Compound; Symmetry; System; Method; Remark; Result
Y3AlSe2; -; (001) film, about 13 Å thick (on the ordered crystal's own axes), with La for the outermost Y; HSE06; -; density of states N(E) averaged over approximately EF ± 0.2 eV 0.143 states/eV per atom
BaP2O4H4; Ccce; substitutional N on the O site, 1 of 16 replaced; r2SCAN+D3(BJ); -; "lattice parameter a 6.249 Å; lattice parameter b 15.04 Å; unit-cell edge length c 6.159 Å; mean distance between the dopant and the closest atom 1.604 Å; volumetric strain based on volume per atom -0.003 %"
Ge2Si3C5; P1; substitutional Bi on the Ge site (next to 1 C), 1 of 8 replaced; GGA-PBEsol; -; density of states N(E) averaged over approximately EF ± 0.4 eV 0.167 states/eV per atom
Zn8Pt2Mn; Immm; (010)-oriented surface, 3.5 Å slab; optB88-vdW; "not the ground state; doubtful"; spin polarization ratio near the Fermi energy -34.69 %
AgLi2KI4; Aem2; -; GGA-PBEsol; -; Debye temperature derived from elastic moduli 71.73 K
Co3PdNi3; R3; Cd substituting for Pd, 1 in 4; r²SCAN; -; "density of states N(E) averaged over approximately EF ± 0.4 eV 0.944 states/eV per atom; spin polarization ratio near the Fermi energy -71.85 %; total magnetic moment per cell 31.33 Bohr magnetons; largest local magnetic moment (spin contribution) 2.020 Bohr magnetons"
BiPd9Hf2; P4/mmm; neutral missing Pd atom (site 4 of 4), supercell of 24 atoms; optB86b-vdW; -; density of states N(E) averaged over approximately EF ± 0.4 eV 0.349 states/eV per atom
AlIn3N2P2; Pmm2; neutral missing In atom (site 2 of 2), 32 atoms per supercell, pure elements as reference; WC; doubtful: it includes the strain energy of another functional's geometry; formation enthalpy 3.84 eV
CoMoNbTi; F-43m; neutral Nb-on-Co antisite defect, supercell of 32 atoms; GGA-PBEsol; -; "density of states N(E) averaged over approximately EF ± 0.4 eV 0.736 states/eV per atom; total magnetic moment per cell 0.000 Bohr magnetons; largest local magnetic moment (spin contribution) 0.000 Bohr magnetons"
Ni5Ge3; P6_3/mcm; substitutional Sb on the Ge site, 1 of 12 replaced; HSE06; -; density of states N(E) averaged over approximately EF ± 0.4 eV 0.253 states/eV per atom
CuY6Se3S2; C2/m; -; GGA-PBEsol; -; ΔHf -1.71 eV per atom
Ti2CaSrN4; P4mm; neutral missing Ti atom (site 1 of 2), supercell of 32 atoms; r²SCAN; -; "average outward breathing displacement of the defect's nearest neighbours 0.148 Å; largest displacement magnitude among host-lattice atoms 0.232 Å"
Al2LaGe2; -; (11-20) surface slab, around 8 Å in thickness; GGA-PBEsol; -; "lattice parameter a 6.935 Å; lattice parameter b 7.431 Å; average distance from each atom to its closest neighbor 2.634 Å; thickness excluding van der Waals radii 6.749 Å"
AgInTe2; Pna21; (010) surface, 4.5 Å film; r²SCAN; -; E_vac − E_CBM 3.59 eV
Pb5Mg2Se7; P-1; neutral missing Se atom (site 4 of 4), supercell of 28 atoms; r²SCAN; -; "average outward breathing displacement of the defect's nearest neighbours -0.094 Å; largest displacement magnitude among host-lattice atoms 0.452 Å"
IrMgLi2; P-43m; substitutional Cd on the Mg site (next to 4 Ir, 4 Li and 6 Mg), 1 of 8 replaced; HSE06; -; substitution energy E_sub 0.49 eV
Ag5Al6; C2/m; -; r²SCAN; -; mean atomic volume 16.4 Å^3/atom
Ta2Te3; -; 2D sheet; r2SCAN+SOC; -; density of states N(E) averaged over approximately EF ± 0.4 eV 0.402 states/eV per atom
CrPd2O6; C2/m; sheet, 3 layers; N12; -; E_vac − EF 7.34 eV
Sn4Zn3AgCa2; P-4m2; -; HSE06; -; density of states N(E) averaged over approximately EF ± 0.4 eV 0.204 states/eV per atom
Nb5B2P; Fmmm; C substituting for P, 1 in 4; HSE06; -; substitution energy E_sub 3.58 eV
InSiTe3; -; 2D sheet; HSE06; -; E_vac − E_CBM 4.17 eV
Cd2OSe; Pnma; substitutional Te on the Se site, x_Te = 25%; r²SCAN; -; "lattice parameter a 6.181 Å; lattice parameter b 3.854 Å; unit-cell edge length c 14.07 Å; average distance from the dopant site to its 5 nearest neighbors 2.942 Å; volumetric strain based on volume per atom 3.103 %"
Sn4Cu; P4/nbm; (100)-oriented surface, 12.6 Å slab; PBEsol+D3(BJ); doubtful: the cells may differ in a second way, such as a distortion that only some of them made, so their differences needn't come from the stated change; E_vac − EF 4.13 eV
GaInN2; Cm; substitutional O on the N site (site 8 of 8), 1 of 16 replaced; r²SCAN; -; substitution energy E_sub -1.64 eV
NiPt2Y3; P4/mmm; -; WC; -; ΔHf -0.91 eV per atom
Mg2BiO4; I41/amd; -; HSEsol; doubtful: the run may have ended in a false, metastable or unconverged electronic or spin state; density of states N(E) averaged over approximately EF ± 0.4 eV 0.254 states/eV per atom
Sc5Ir4In; P4/mmm; (110) surface, 6.6 Å film; optB88-vdW; doubtful: it includes the strain energy of another functional's geometry; surface energy σ 1.88 J/m2
Y4FeGa12; Im-3m; neutral Y interstitial, 34-atom cell; HSE06; doubtful; total magnetic moment per cell 4.252 Bohr magnetons
Al5W; P6_322; substitutional Ir on the W site, 1 of 8 replaced; optB88-vdW; -; density of states N(E) averaged over approximately EF ± 0.4 eV 0.227 states/eV per atom
Ag3Pd2Mg3; P-62m; neutral missing Ag atom, supercell of 24 atoms; optB88-vdW; -; density of states N(E) averaged over approximately EF ± 0.4 eV 0.319 states/eV per atom
VMoTaO6; P-421m; -; GGA-PBEsol; -; lowest zone-centre optic mode frequency (negative when imaginary) 107.7 cm⁻¹